{"formula": "fcc Cu Σ7(321)[-111] symmetric tilt GB with Ta solute", "case": "occupying Cu lattice sites, 4.18 solutes per nm²", "xc": "PBEsol + Landauer transport", "remark": "the same calculation in r2SCAN missed its lab check on pure metals' clean boundaries; may not be converged", "added area-specific resistance vs. the undoped boundary [fΩ m²]": 0.537, "RA [fΩ m²]": 0.692, "average reflection probability R [%]": 44.2, "Landauer–Büttiker conductance per unit area [×10¹⁵ S/m²]": 0.6390}